ZrSSe [R-3m]; rev-vdW-DF2; volume 24.2 Å³/atom